NiIrGe2 [P21/c], (100) surface, no spin / r2SCAN+rVV10 / E_surf 1.8 J m⁻²
Ca3TeO6(10-2) [#14] / r²SCAN / E_surf 1.2 J m⁻²
VMn3Co4 [Im-3m], (310) surface / r²SCAN / E_surf 2.7 J m⁻²
Mg2SnSiN4(110) [#7] / r²SCAN (remark: may be polar) / E_surf 2.0 J m⁻²
Ca2MgPd13Si2 [R3m], (10-14) surface / r²SCAN / E_surf 1.3 J m⁻²
Pb3CdRu4O14(110) [#5] / r²SCAN / E_surf 0.9 J m⁻²
Sc5MgCu4(210) [#83] / r²SCAN / E_surf 1.4 J m⁻²
Ba2PdHfO6(110) [#225] / r2SCAN+rVV10 / E_surf 1.8 J m⁻²
In16Se7S16F(100) [#6] / r²SCAN (remark: perhaps lowered by a distortion) / E_surf 0.4 J m⁻²
Ti2Co2GeTe(201) [#115], NM calculation / r²SCAN (remark: may be polar) / E_surf 1.9 J m⁻²
AlWO4(110) [#14] / r2SCAN+U / E_surf 1.2 J m⁻²
PrNi4Ru(201) [#65] / r²SCAN / E_surf 1.9 J m⁻²
Cu2Ti3Ta2O13(511) [#15] / r2SCAN+U / E_surf 1.2 J m⁻²
MoSi2-type OsAl2(110) / r2SCAN+rVV10 / E_surf 2.4 J m⁻²
I-Cu2MoS4(001) / r2SCAN+rVV10 / E_surf 0.2 J m⁻²
MgAgIn(211) [#216] / r²SCAN / E_surf 0.7 J m⁻²
Pa4N5Te3(010) [#63] / r²SCAN / E_surf 0.0 J m⁻²
NiP(221) [#36], NM calculation / r²SCAN / E_surf 1.1 J m⁻²
AgV2F7 [P-1], (100) surface / r²SCAN / E_surf 0.6 J m⁻²
KNaAg2Zn2Si2O8(011) [#1] / r²SCAN (remark: may be polar) / E_surf 0.7 J m⁻²
YMg2Au(112) [#63] / r²SCAN / E_surf 1.0 J m⁻²
BaLa2O4(11-20) [#186] / r2SCAN+rVV10 / E_surf 1.0 J m⁻²
Zn2InNbN4(230) [#31] / r2SCAN+rVV10 / E_surf 1.4 J m⁻²
Cu6Sn5 [C2/c], (132) surface / RPBE / E_surf 0.6 J m⁻²